Computed values

compound & space group & functional & average energy of the filled Ta d states [eV] \\
\hline
titanium tantalum carbide (TiTaC$_2$) & R$\bar{3}$m & r²SCAN & -5.06 \\